Calculated properties

1. W2YLaN6 (Amm2): DFT-PBEsol (remark: doubtful) hole conductivity effective mass (directional harmonic mean) 1.333 m₀
2. LaLiSe2 (P-3m1): LMBJ (remark: doubtful) hole conductivity effective mass (directional harmonic mean) 0.784 m₀
3. ordered Sn0.5Ge0.25Si0.25O2 (C2/m): r²SCAN+rVV10 hole conductivity effective mass (directional harmonic mean) 1.374 m₀
4. ordered AuIn0.5Al0.5SSe (C2): DFT-PBEsol hole conductivity effective mass (directional harmonic mean) 1.034 m₀, arithmetic mean of the Voigt and Reuss shear moduli 10.14 GPa, Hill Young's modulus E_H 28.06 GPa, ν_H 0.384, longitudinal sound speed in the polycrystalline material 2.852 km/s
5. InZnMoF6 (P312): DFT-PBEsol hole conductivity effective mass (directional harmonic mean) 3.469 m₀, arithmetic mean of the Voigt and Reuss shear moduli 11.22 GPa, Hill Young's modulus E_H 30.51 GPa, C11 67.13 GPa, C12 41.65 GPa, C13 26.12 GPa
6. SrCaMgPSb (Cmc21): DFT-HSE06 hole conductivity effective mass (directional harmonic mean) 0.467 m₀, arithmetic mean of the Voigt and Reuss shear moduli 27.46 GPa, Hill Young's modulus E_H 67.83 GPa, ν_H 0.235, longitudinal sound speed in the polycrystalline material 4.735 km/s, isotropic aggregate V_S 2.787 km/s
7. ScSbO4 (P2/c): vdW-DF (remark: doubtful) hole conductivity effective mass (directional harmonic mean) 2.622 m₀
8. Ag2GaAlO4 (I-4): DFT-PBEsol (remark: doubtful: the gap is so narrow that the bands may be inverted) hole conductivity effective mass (directional harmonic mean) 2.502 m₀
9. BiHgOSe (C2): DFT-r2SCAN hole conductivity effective mass (directional harmonic mean) 0.854 m₀
10. Zn3Se2O (Cmc21): DFT-PBEsol hole conductivity effective mass (directional harmonic mean) 0.809 m₀, arithmetic mean of the Voigt and Reuss shear moduli 31.66 GPa, Hill Young's modulus E_H 84.35 GPa, frequency of the highest optical mode at Γ in the computed cell 444.8 cm^-1, alloy formation enthalpy from the P63mc parent compounds ZnO and ZnSe 55.75 meV per atom, ν_H 0.332
11. Sc2C3N6 (C2/m): MS1 hole conductivity effective mass (directional harmonic mean) 1.284 m₀
12. CdNa2GeSe3S (Cm): DFT (LDA) hole conductivity effective mass (directional harmonic mean) 0.785 m₀
13. ZnTa2O6 (C2): HLE16 hole conductivity effective mass (directional harmonic mean) 2.735 m₀
14. B2Al2P3As (P3m1): LDA (VWN) hole conductivity effective mass (directional harmonic mean) 0.354 m₀
15. PtHfSi (F-43m): M11-L hole conductivity effective mass (directional harmonic mean) 0.442 m₀
16. RhLaH6 (R-3m): DFT-r2SCAN hole conductivity effective mass (directional harmonic mean) 0.423 m₀, arithmetic mean of the Voigt and Reuss shear moduli 45.04 GPa, Hill Young's modulus E_H 111.4 GPa, C11 147.5 GPa, C12 39.84 GPa